PBEsol on HSE06 geometries run on IGZO in P2/m, Mn replacing Ga (Mn_Ga), Ga and Zn ordered in rows, charge +1, spin 3/2, about Cs symmetry, nucleus: In with 6 O at 2.15 to 2.33 Å, 3.65 Å from the atom with the most spin (remark: the isotropic part lacks core polarization) finished: isotropic hyperfine coupling constant a_iso for ¹¹⁵In = 11.9 MHz, ¹¹⁵In dipolar hyperfine coupling T (A∥ = A_iso + 2T) = 1.22 MHz
r²SCAN on HSE06 geometries run on bixbyite indium oxide, vacant In site (Va_In), charge 0, spin 1/2, on the In site with 6 O at a mean 2.19 Å, about C2 symmetry, nucleus: In with 6 O at 2.07 to 2.28 Å, 4.43 Å from the atom with the most spin, mean of 2 alike (remark: the isotropic part lacks core polarization) finished: isotropic hyperfine coupling constant a_iso for ¹¹⁵In = -3.79 MHz, ¹¹⁵In dipolar hyperfine coupling T (A∥ = A_iso + 2T) = 0.15 MHz